Calculated properties

Q: What does r2SCAN-L give for CaFeNiSi2 (space group I-4m2) (-2% biaxial strain in the (001) plane)?
A: The density of states within about 0.2 eV of the Fermi energy is 0.416 states/eV per atom, the E(ε) − E(0) is 10.04 meV per atom and the mean in-plane stress (negative in compression) is -5.295 GPa.

Q: What does rMS-RPBEl give for Cr2InC (space group R3m)?
A: The density of states within about 0.2 eV of the Fermi energy is 0.784 states/eV per atom and the avg. Fermi velocity v_F is 2.612 10⁵ m/s.

Q: What does DFT (r2SCAN) give for V5Ru4Co (space group P4/mmm) ((001) plane strained biaxially by -2.25%, remaining dimensions unchanged) (remark: doubtful: the average over energy may be far from the value at the Fermi level itself, and can even change the other way)?
A: The density of states within about 0.2 eV of the Fermi energy is 0.965 states/eV per atom.

Q: What does DFT (r2SCAN) give for Ti4TaCrB4 (space group P3m1)?
A: The density of states within about 0.2 eV of the Fermi energy is 0.634 states/eV per atom, the near-E_F spin polarization is 1.47 % and the largest single-site spin moment (m_max) is 2.447 μB.

Task: estimate the TM result for Si4CSn3 (space group Pmm2) (under biaxial strain of -1% in the (001) plane).
Answer: density of states within about 0.2 eV of the Fermi energy 0.151 states/eV per atom

Q: What does vdW-DF-C09 give for Cu3In2Sb (space group Amm2)?
A: The density of states within about 0.2 eV of the Fermi energy is 0.336 states/eV per atom.

Task: estimate the SOGGA result for ZrNi2Al5 (space group I4/mmm).
Answer: density of states within about 0.2 eV of the Fermi energy 0.304 states/eV per atom

Task: estimate the DFT-LDA result for Zr4PbCdC2 (space group P-6m2).
Answer: density of states within about 0.2 eV of the Fermi energy 0.516 states/eV per atom

Q: What does r2SCAN+rVV10 give for VHf2Se6 (space group P-31m)?
A: The density of states within about 0.2 eV of the Fermi energy is 0.345 states/eV per atom, the near-E_F spin polarization is 66.46 % and the largest single-site spin moment (m_max) is 1.508 μB.

Q: What does DFT (PBEsol) give for body-centered cubic Sn?
A: The density of states within about 0.2 eV of the Fermi energy is 0.572 states/eV per atom, the avg. Fermi velocity v_F is 14.95 10⁵ m/s and the ΔE vs. the cubic diamond phase is 2.88 meV per atom.

Task: estimate the vdW-DF-C09 result for Ru2AgCu5 (space group P3m1) (constrained to the Ru2NiCu5 lattice) (remark: doubtful: the average over energy may be far from the value at the Fermi level itself, and can even change the other way).
Answer: density of states within about 0.2 eV of the Fermi energy 0.766 states/eV per atom

Q: What does hybrid DFT (HSE06) give for Y4Ru4Ga (space group C2/m) (constrained to the Y4Co4Ga lattice) (remark: doubtful: it relaxed to a cell whose proportions differ from the given one's by over 8%)?
A: The density of states within about 0.2 eV of the Fermi energy is 0.563 states/eV per atom.

Task: estimate the hybrid DFT (HSE06) result for MnCo7 (space group Im-3m).
Answer: density of states within about 0.2 eV of the Fermi energy 0.391 states/eV per atom, near-E_F spin polarization -45.26 % and largest single-site spin moment (m_max) 3.923 μB

Task: estimate the DFT-LDA result for Ti4PbSb (space group P-6m2).
Answer: density of states within about 0.2 eV of the Fermi energy 1.179 states/eV per atom

Q: What does DFT-LDA give for Heusler-type Mn3Si ([111] axis strained by +1%, remaining dimensions unchanged)?
A: The density of states within about 0.2 eV of the Fermi energy is 1.222 states/eV per atom, the avg. Fermi velocity v_F is 1.717 10⁵ m/s, the near-E_F spin polarization is 47.02 %, the largest single-site spin moment (m_max) is 1.673 μB, the E(ε) − E(0) is 1.426 meV per atom and the axial stress under uniaxial loading (tensile positive) is 4.369 GPa.
When unstrained Mn3Si (DO3, Fm-3m) is measured, the ordered moment is 1.72 μB (for Mn, B site).

Task: estimate the DFT-LDA result for Pd2MnGa (space group Fm-3m).
Answer: density of states within about 0.2 eV of the Fermi energy 0.493 states/eV per atom, avg. Fermi velocity v_F 6.196 10⁵ m/s, near-E_F spin polarization -22.03 % and largest single-site spin moment (m_max) 3.819 μB